DFT results

According to DFT-PBEsol, polar orthorhombic (Pca21) Hf0.5Zr0.5O2 with Cr on 6.25% of the cation sites and compensating vacancies on 1.56% of the O sites (zero stress, single Hf15Zr15Cr2O63 SQS cell, homogeneous polarization switching with polar and spacer layers interchanged) (remark: not checked against measurements) has an energy of the reversed state relative to the start, with the dopants left in place of 17.3 meV per formula unit and a spontaneous polarization (half the charge switched along c) of 47.5 μC/cm².
At the r2SCAN+rVV10 level, polar orthorhombic (Pca21) ZrO2 with Gd on 6.25% of the cation sites and compensating vacancies on 1.56% of the O sites (ε = +2% (biaxial), (001) film, Zr30Gd2O63 SQS supercell, uniform P reversal, spacer and polar layers trading places) (remark: not checked against measurements) shows an energy of the reversed state relative to the start, with the dopants left in place of -2.1 meV per formula unit and a spontaneous polarization (half the charge switched along c) of 40.8 μC/cm².
At the r2SCAN+rVV10 level, polar orthorhombic (Pca21) HfO2 with Zr on 25% of the cation sites, with the dopants filling adjacent cation planes in turn, normal to the polar phase's a axis (stress-free, Hf24Zr8O64 cell, uniform polarization reversal with the polar and spacer layers swapping roles) (remark: not checked against measurements) shows an energy of the reversed state relative to the start, with the dopants left in place of 0.0 meV per formula unit and a spontaneous polarization (half the charge switched along c) of 53.9 μC/cm².
According to DFT-PBEsol, polar orthorhombic (Pca21) Hf0.5Zr0.5O2 with Al on 6.25% of the cation sites and compensating vacancies on 1.56% of the O sites (ε = +1% (biaxial), (111) film, Hf15Zr15Al2O63 SQS supercell, uniform P reversal, spacer and polar layers trading places) (remark: not checked against measurements) has an energy of the reversed state relative to the start, with the dopants left in place of 25.1 meV per formula unit and a spontaneous polarization (half the charge switched along c) of 42.2 μC/cm².